Calculated properties

Crystal  Space group  Theory  Result
GeMgSe3  P2_1/m, monoclinic  DFT-HSE06  theoretical band gap E_g 1.38 eV
La2Ni4SnSb3  P-4m2  DFT-r2SCAN  occupation n_5d per La atom 2.3; occupied La 5d band center relative to the Fermi level -2.65 eV; occupation n_4f per La atom 0.2; occupied La 4f band center relative to the Fermi level -1.70 eV; occupation n_3d per Ni atom 9.0; occupied Ni 3d band center relative to the Fermi level -1.86 eV
alpha-hafnium nitride bromide  -  DFT-HSE06  theoretical lowest direct bandgap 3.23 eV; theoretical energy gap including spin-orbit interaction 3.25 eV; theoretical minimum vertical band gap in the presence of SOC 3.25 eV
Cs3NaAg2Bi2  Pm  r2SCAN+rVV10  shortest Ag–Bi bond length 2.76 Å; shortest Na–Bi bond length 3.52 Å; shortest Cs–Bi bond length 3.65 Å; shortest Cs–Na bond length 3.82 Å; shortest Cs–Ag bond length 3.84 Å
Pt19Sr5  R-3m, rhombohedral  DFT-r2SCAN  atomic volume 19.0 Å3/atom
WMo3  Cmcm  DFT-r2SCAN  ρλ along the worst axis 7.32 ×10⁻¹⁶ Ω m²
MnScSe3Tl  Cmcm, orthorhombic  r2SCAN+rVV10  maximum spin moment within an atomic sphere 4.03 Bohr magnetons
CoO8Rh2Te  Cmmm, orthorhombic  r2SCAN+U  modulus of elasticity in shear 88.9 GPa; Young's modulus E 232 GPa; lateral contraction ratio ν 0.31; crystal density 6.73 g/cm³; hydrostatic bulk modulus 196 GPa; elastic anisotropy index Aᵁ 3.7